Calculated properties

Na3C2As (R-3m) by r2SCAN → shear modulus 24 GPa, Young's modulus 61 GPa
NiCu5SnGe (Pm), (100) surface by r2SCAN (remark: on the CuGe side of (100), nearest to Ni) → barrier to splitting gaseous H2 in r2SCAN 0.22 eV
ordered Mg0.5Zn0.5O (Pna2_1) by r2SCAN → density 4.28 g/cm³, energy above competing phases 52 meV/atom, cohesive energy 4.47 eV/atom
MoIrSi (Pnma), H_{i} defect by r2SCAN → binding energy of one added H atom -0.59 eV, volume that one added H atom takes up 1.7 Å³, change of the cell's net moment with one H atom added 0.23 μB
LuAl(BO3)2 (R-3) by r2SCAN → formation energy -3.15 eV/atom
tetragonal Mn2B (I4/mcm) by r2SCAN → density 7.27 g/cm³, energy above competing phases 41 meV/atom, states at Fermi level 0.31 per eV per atom [experiment: density 7.19 g/cm³ (CuAl2 type, X-ray density, X-ray diffraction)]
CuO2 (copper dioxide) (P2_1/c) by r2SCAN+U+rVV10 → shear modulus 58 GPa, Young's modulus 151 GPa
Mg4InSbTe4 (Imm2) by a search for surface states (r2SCAN) (remark: may differ on a face or cut of like energy) → theoretical reach of empty surface states into the gap 0.05 eV, theoretical reach of filled surface states into the gap 0.00 eV, theoretical part of the gap that surface states fill 0.05 eV
Mg2TaN3 (Fddd) by r2SCAN → bulk modulus 202 GPa
Cd2SiS4 (I-42m) by HSE06 → theoretical least direct gap 3.71 eV
ordered CsTaTe1.5Se1.5 (P3m1) by r2SCAN+rVV10 → volume 33.5 Å³/atom
K6ZnAs2Te (R-3m), (0001) surface by band alignment in G0W0 (on r2SCAN's bands) → ionisation energy by G0W0 3.62 eV, electron affinity by G0W0 at the most stable face 1.39 eV